Computed values

FeCu2Al2(105) surface in I4/mmm by DFT-r2SCAN -> work function 4.72 eV